Within r²SCAN, AlNi₂Si₃ (space group No. 115) (elements: Al and Si) is found to have an energy cost of the most favourable interchange of one aluminum atom and one silicon atom of -0.03 eV.